According to rev-vdW-DF2//r2SCAN+rVV10, the reaction Al(CH3)3(g) + NH2* → NH(Al(CH3)2)* + CH4(g) (exchange with a surface group; the two bonds swap partners) at a surface In atom on H-passivated InN(0001), except at the reaction site (H on three top atoms in four, a neighbouring In bears H, 1.30 nm² cell) (remark: not checked against measurements; other bonds change too; the surface rearranged as it relaxed) has a reaction energy with both reactants and products at infinite separation of -1.11 eV, a reaction energy excluding product desorption (separated reactants to adsorbed products) of -1.20 eV and a ΔE_des of the gaseous product of 0.09 eV. According to rev-vdW-DF2, the reaction cyclo[C(C(C)(CH3))CHCHC(CH2)CHCH]* + O* → cyclo[C(C(C)(CH2))CHCHC(CH2)CHCH]* + OH* on Ru(0001) (remark: not checked against measurements) has a ΔE of reaction with adsorbates at infinite separation of 0.77 eV. According to rev-vdW-DF2, the reaction SiH3CH3* → CH3* + SiH3* on Si-terminated MnP-type RhSi(011) (axes b < a < c) (remark: not checked against measurements) has a ΔE of reaction with adsorbates at infinite separation of -1.06 eV. At the r2SCAN+rVV10 level, the reaction HfCl4 → HfCl3* + Cl* at a full inhibitor layer of butylphosphonic acid (bound by BuPO3H2 → PC4H10O3* + ½ H2; 5.4 per nm²), less one molecule per cell, on bare tungsten(110) (1.48 nm² cell) (remark: not checked against measurements; the inhibitors move aside, over an unknown barrier; the reference layer relaxed to a lower form) shows a final-state energy with products adsorbed, relative to reactants at infinite separation of -0.83 eV. According to r2SCAN+rVV10, the reaction MoOF4 → MoF4* + O* at a full inhibitor layer of butanethiol (bound by BuSH → C4H9S* + ½ H2; 5.9 per nm²), less one molecule per cell, on bare molybdenum(110) (1.54 nm² cell) (remark: not checked against measurements; the inhibitors move aside, over an unknown barrier) has a final-state energy with products adsorbed, relative to reactants at infinite separation of -3.42 eV. At the ωB97M-V//r2SCAN+rVV10 with a CCSD(T) cluster correction level, the reaction O-H* + InMe3 → O-InMe2* + CH4 (InMe3 = trimethylindium) on amorphous SiO2 surface with an OH density of 4.1 nm⁻² (1.45 nm² cell) (remark: not checked against measurements; one patch of a glass that a learned potential made; the slab has a lower form) shows a final-state energy with products adsorbed, relative to reactants at infinite separation of -2.02 eV, a reaction energy to the fully separated products, referenced to the separated reactants of -1.87 eV and a gaseous product desorption energy of 0.15 eV. At the r2SCAN+rVV10//rev-vdW-DF2 level, the dissociation of cyclo[CH2CHCHCHCHCHCHCH]* into cyclo[CCH2CHCHCHCHCHCH]* and H* on the Si-terminated PtSi(011) surface (axes b < a < c) (remark: not checked against measurements) shows a ΔE of reaction with adsorbates at infinite separation of -0.38 eV. At the optB88-vdW//rev-vdW-DF2 level, the reaction MoO2Cl* → MoO2* + Cl* on Si-terminated hexagonal MoSi2(10-11) (remark: this method puts whole depositions too far uphill) shows a ΔE of reaction with adsorbates at infinite separation of -0.13 eV. According to rev-vdW-DF2, the reaction Mo(NH)(PF3)3* → Mo(PF3)3* + NH* on Mo/N-terminated β-Mo2N(001) (remark: this method puts whole depositions too far uphill) has a ΔE of reaction with adsorbates at infinite separation of 0.02 eV. According to rev-vdW-DF2, *Al(CH3)3Cl + *Ta(CH3)3Cl → *Ta(CH3)4Cl + *Al(CH3)2Cl on Al-terminated Al3Ta(110) (remark: this method puts whole depositions too far uphill) has a ΔE of reaction with adsorbates at infinite separation of 0.19 eV. At the HSE06-D3(BJ)//r2SCAN+rVV10 level, the reaction CH3* + H* → CH4(g) (recombinative desorption) at two neighbouring atoms of a step's edge (C-CH3 and C-H) on otherwise hydrogen-covered (0001) face of 4H-SiC with bilayer steps (2.62 nm² cell) (remark: not checked against measurements) shows an E_rxn to fully separated products of 3.27 eV. At the optB88-vdW//r2SCAN+rVV10 level, the reaction Si-H* + MoO2Cl2 → Si-(MoO2Cl2·H)* on H-passivated Si(100)-2×1 with each dimer atom bonded to one H (1.18 nm² cell) (remark: not checked against measurements) shows a final-state energy with products adsorbed, relative to reactants at infinite separation of -0.65 eV.